Computed values

Crystal; Symmetry; System; Functional; Result
tetragonal Zr2TiAg; P4/mmm; -; MS1; "DOS near EF (about ±0.2 eV) 0.821 states/eV per atom; average band velocity magnitude at EF 2.432 10⁵ m/s"
Sc3RhIn2; P4/mmm; -; hybrid DFT (HSE06); DOS near EF (about ±0.2 eV) 0.423 states/eV per atom
ScGe; Cmcm; -; r²SCAN+D3(BJ)-ATM; "DOS near EF (about ±0.2 eV) 0.470 states/eV per atom; average band velocity magnitude at EF 4.775 10⁵ m/s; unscreened plasma energy averaged over polarisation directions 3.961 eV; directionally averaged resistivity–mean free path product 16.03 10⁻¹⁶ Ω m²"
Ir3Si2Al; P4/mmm; -; DFT (PBEsol); "DOS near EF (about ±0.2 eV) 0.255 states/eV per atom; G_VRH 91.49 GPa; Young's modulus (Voigt–Reuss–Hill average) 245.4 GPa; second-order elastic constant C11 503.6 GPa; second-order elastic constant C12 78.61 GPa; second-order elastic constant C13 188.3 GPa"
tetragonal ScPt2Cu; I4/mmm; -; HSE12s; "DOS near EF (about ±0.2 eV) 0.271 states/eV per atom; average band velocity magnitude at EF 8.015 10⁵ m/s"
tetragonal Zr2Sn; I4/mmm; -; mBEEF; "DOS near EF (about ±0.2 eV) 0.590 states/eV per atom; average band velocity magnitude at EF 2.902 10⁵ m/s"
rhombohedral InY4Zn2Al; R-3m; -; DFT-LDA; DOS near EF (about ±0.2 eV) 0.677 states/eV per atom
Mg2Sc2Cu3Zn; P-4m2; on the lattice of Mg2Sc2Au3Zn; rev-vdW-DF2; DOS near EF (about ±0.2 eV) 0.728 states/eV per atom
orthorhombic vanadium disilicide; Fddd; -1.5% biaxial strain in the (100) plane, other dimensions held; hybrid DFT (HSE06); "DOS near EF (about ±0.2 eV) 0.265 states/eV per atom; energy difference ΔE with respect to the unstrained lattice 8.972 meV atom⁻¹; average in-plane stress (tensile positive) -8.008 GPa"
C15 NbCr2; -; -; MS2; DOS near EF (about ±0.2 eV) 1.021 states/eV per atom
hcp iridium; -; -; OFR2; "DOS near EF (about ±0.2 eV) 1.179 states/eV per atom; average band velocity magnitude at EF 5.282 10⁵ m/s"
tetragonal Zr3MoAu2; P4/mmm; on the lattice of Zr3MoRh2; hybrid DFT (HSE06); DOS near EF (about ±0.2 eV) 0.693 states/eV per atom
rhombohedral Hf2CSe; R3m; -; DFT (PBEsol); "DOS near EF (about ±0.2 eV) 0.120 states/eV per atom; G_VRH 126.8 GPa; Young's modulus (Voigt–Reuss–Hill average) 306.3 GPa; second-order elastic constant C11 322.4 GPa; second-order elastic constant C12 80.12 GPa; second-order elastic constant C13 108.3 GPa"
Fe6GaGe; P4/mmm; -; HISS; "DOS near EF (about ±0.2 eV) 0.297 states/eV per atom; spin polarization around the Fermi energy -26.80 %; max. atomic spin moment ms 3.270 μB"
hexagonal CoMoN2; P6_3/mmc; -; DFT-LDA; "DOS near EF (about ±0.2 eV) 0.702 states/eV per atom; spin polarization around the Fermi energy -79.41 %; max. atomic spin moment ms 2.337 μB"
rhombohedral Y2Pt3Zn; R-3m; -; vdW-DF-cx; DOS near EF (about ±0.2 eV) 0.483 states/eV per atom